Computed values

At the harmonic transition-state theory on optB88-vdW//rev-vdW-DF2 level, the elementary step AlHCl* + * → AlH* + Cl* on Ir(111) (remark: the same calculation in rev-vdW-DF2 missed its lab check on barriers; a bond is so stretched that an adsorbate may be little more than its pieces; the barrier may be far too high, as the path may not begin at the reactant's lowest pose) shows a log10 of the forward rate coefficient in s⁻¹ at 200 °C of -1.6, a log10 of the forward rate coefficient in s⁻¹ at 300 °C of 0.9 and a log10 of the forward rate coefficient in s⁻¹ at 400 °C of 2.7.